First-principles data

Within r²SCAN, an In atom (bonded to 6 O; 3.31 Å from the defect) at an O vacancy holding one H (charge -1; as H on metal; the missing O was bonded to 4 In; nearest metals In at 1.7 Å, In at 1.9 Å, In at 2.2 Å, In at 3.1 Å and In at 3.7 Å) in amorphous In-Ga-Zn oxide (In:Ga:Zn = 10:1:1) (remark: such values missed their lab check, which had only other elements; a learned potential made the glass; it may ionize in a larger cell; metals trap two of the electrons, and in HSE06 such forms are almost never as stable as charge +1) is found to have a ¹¹⁵In quadrupole coupling C_Q (eQV_zz/h) of 155 MHz and a quadrupolar asymmetry parameter η$_Q$ of 0.37.

Within RPBE at r2SCAN's lattice, a B interstitial defect ($\mathrm{B_{i}}$) in monoclinic HfO$_2$ (charge +3, C1 symmetry, local vibrational mode: the 2nd highest of 3) (remark: its lab check passed, but had no case like this; the structure may be metastable in r2SCAN) is found to have a harmonic vibrational frequency of 980 cm-1.

Within B3LYP-D4/C-PCM, the second intermediate in the aqueous cleavage of the Si-O bond of SiF3-OSi(OH)3 (a cluster model of SiO2) by H3PO4 (3 further explicit waters, etchant at 1 mol/L, associative path; at this point: adduct) is found to have a length of the Si–O bond to the leaving group of 1.711 Å.

an unsupported 8-cation-layer (011) slab cleaved from ferroelectric o-Hf$_{0.5}$Zr$_{0.5}$O$_2$ (Pca21) (1×2 slab, polar along c, layer-by-layer Hf/Zr ordering, each 75 Å² cell carrying 1 added OH⁻ on its positive face and as many H⁺ on its negative face) was studied in r2SCAN+rVV10 (remark: not checked against measurements), where its mean Bader charge of the cations in cation layer 7 from the face the polarization points toward equals 2.65 e and its mean Bader charge of the cations in cation layer 8 from the face the polarization points toward equals 2.61 e.

Within GGA-PBEsol, N hopping between interstitial positions in cubic C (space group Fd-3m, #227) (path: the lowest for long-range travel, charge 0) (remark: the same calculation in r2SCAN missed its lab check) is found to have a migration volume ΔV$_m$ = ∂E$_m$/∂P of 0.0 Å³, a minimum ∂E$_m$/∂ε$_{biax}$ over orientations, (001) plane, tensile strain positive of -100 meV/%, a rate of change of the diffusion barrier with equibiaxial tensile strain in the (001) plane, highest value over orientations of 153 meV/%, a minimum strain derivative of the migration barrier over orientations, uniaxial stress along [110] (tensile strain positive) of -181 meV/% and a max. dE_m/dε over orientations (uniaxial stress ∥ [110], tensile ε > 0) of 178 meV/%.

the iron–tellurium neutral-atom pair in isolation (b = 0 trajectory on the lowest electronic state found, as a function of relative translational energy) was studied in scalar-relativistic LDA (remark: not checked against measurements), where its r$_{min}$(E = 1000 eV) equals 0.617 Å and its r$_{min}$(E = 3000 eV) equals 0.4434 Å.

A N-on-Al antisite defect ($\mathrm{N_{Al}}$) in AlN (charge -1, spin 1/2, about Cs symmetry, nucleus: Al with 4 N at 1.87 to 1.95 Å, 2.33 Å from the atom with the most spin, mean of 2 alike) was studied in HSE, where its aluminum-27 nuclear quadrupole coupling eQV_zz/h equals 5.06 MHz, its electric field gradient asymmetry parameter equals 0.57, its spin density integrated over the atom's Voronoi cell equals 0.016 electrons, its s-orbital spin population in the atom's PAW sphere equals 0.001 electrons, its net p-electron spin within the atom's projector augmented-wave sphere equals 0.002 electrons and its atomic d spin population ρ$_d$ (PAW sphere) equals 0.005 electrons.

Within CCSD(T)//ωB97X-D3(BJ), OH⁻ formation from GaH$_2$(OH) by gas-phase DEA with loss of neutral GaH$_2$ (remark: not checked against measurements) is found to have a reaction threshold energy from thermochemistry at 0 K of 2.89 eV.

The O self-interstitial ($\mathrm{O_{i}}$) in monoclinic ZrO$_2$ (charge-state-specific ground-state geometry) was studied in HSE (remark: not checked against measurements), where its formation energy relative to the unstrained crystal at -1.5% hydrostatic volume strain, defect charge 0 equals 63 meV, its formation energy relative to the unstrained crystal at +1.5% hydrostatic volume strain, defect charge 0 equals -57 meV, its strain-induced shift in formation energy under -2% in-plane biaxial strain on (001), charge state q = 0 equals 94 meV, its strain-induced shift in formation energy under +2% in-plane biaxial strain on (001), charge state q = 0 equals -90 meV, its strain-induced shift in formation energy for charge state q = 0, uniaxial stress along [100], ε = -1% equals 4 meV and its strain-induced shift in formation energy for charge state q = 0, uniaxial stress along [100], ε = +1% equals -5 meV.

gaseous GaH(NMe2)2⁺ (doublet, cation of: bis(dimethylamido)hydridogallium) was studied in ωB97X-D3(BJ), where its Hirshfeld charge q(Ga) equals 0.58 e, its Hirshfeld atomic charge of the terminal H on the Ga centre equals -0.06 e, its algebraically smallest sum of Hirshfeld atomic charges over one N(CH₃)₂ ligand equals 0.01 e, its max q$_{Hirshfeld}$(NMe2 ligand) equals 0.47 e, its unpaired spin population on gallium from Hirshfeld analysis equals 0.01 and its Hirshfeld spin population ρ$_{spin}$ of the single-atom H substituent on the central Ga equals 0.00.

Within r2SCAN+rVV10, the reaction Hf(NMe2)4 → C8H23HfN4* + H* (by C-H scission; Hf(NMe2)4 = tetrakis(dimethylamido)hafnium) at a full inhibitor layer of ethanol (bound by EtOH → C2H5O* + ½ H2; 5.7 per nm²) on Ru (0001), bare (lateral cell area: 1.57 nm²) (remark: not checked against measurements; the inhibitors move aside, over an unknown barrier) is found to have an E$_{TS}$ − E(separated reactants) of 0.90 eV, an activation barrier relative to the adsorbed state of 1.57 eV, a shift of the transition-state energy by the inhibitor, inhibited less uninhibited surface, each at its best site of 4.47 eV and a reaction energy from the separated reactants to the adsorbed products of 0.23 eV.

Within r2SCAN on r2SCAN+rVV10 geometries, intact adsorbed WF6 on Al$_2$O$_3$ (amorphous, 7.2 surface F per nm²) (surface coverage 0.90 nm⁻²) (remark: one small patch, and a learned potential made the glass; the surface is metastable, as it has a lower form; a bond of the surface opens) is found to have a vacuum-level shift upon adsorption (vs. the adsorbate-free surface) of -0.06 eV.